{"formula": "α-W2C", "sg": "P-3m1", "xc": "PW91", "remark": "doubtful: it includes the strain energy of another functional's geometry", "ΔH_f [eV/atom]": 0.0, "experimental value": "formation enthalpy -26.4 kJ/mol, or -0.0912 eV/atom (298 K)"}
{"formula": "ordered AlAs0.75Sb0.25", "sg": "R3m, No. 160", "xc": "LDA", "remark": "doubtful: it includes the strain energy of another functional's geometry", "ΔH_f [eV/atom]": -0.4}